SnSb4Se7 (P-3m1) was studied in BEEF-vdW, where its E_form equals -0.29 eV atom⁻¹.